GGA-PBEsol gives In7Te [Fm-3m] (-1.6% uniaxial strain along [111]) (remark: doubtful: the k-mesh, or the interpolation on it, may be too coarse) a cell volume per atom of 26.5 Å^3/atom.

HSE gives H10N2Pb5Te2 [No. 15] (at 6 GPa) a calculated smallest direct gap of 1.159 eV and a reciprocal of the direction-averaged inverse hole effective mass of 0.652 mₑ.

HSE06+D3 gives CSe2 [No. 136] (+0.75% shear, axes [110] and [001]) (remark: doubtful) a reciprocal of the direction-averaged inverse hole effective mass of 0.940 mₑ.

r²SCAN predicts that Cr6GaPd [No. 200] (remark: doubtful: a missing or small moment may come from starting with too little spin, or none) has a DOS within ~0.2 eV of EF of 0.947 states/eV per atom.

r²SCAN gives LaAsO4 [I41/amd] a modulus of rigidity (Hill average) of 37.17 GPa, an E_VRH of 101.0 GPa, an elastic tensor component C11 of 204.1 GPa, an elastic tensor component C12 of 37.81 GPa and an elastic tensor component C13 of 86.90 GPa.

MS-PBEl gives Ti6RuPd [Pm-3] a cell volume per atom of 15.9 Å^3/atom.

PET-OMat-S (machine-learned potential) gives Sc3TlC [Pm-3m] a modulus of rigidity (Hill average) of 80.61 GPa, an E_VRH of 188.1 GPa, an elastic tensor component C11 of 202.3 GPa, an elastic tensor component C12 of 39.90 GPa, an elastic tensor component C44 of 80.21 GPa and a Poisson's ratio from the Hill-averaged bulk and shear moduli of 0.167.

SevenNet-0 (machine-learned potential) predicts that Hg4SSe2Te [No. 160] (+0.75% biaxial strain parallel to (10-10)) has a cell volume per atom of 31.5 Å^3/atom.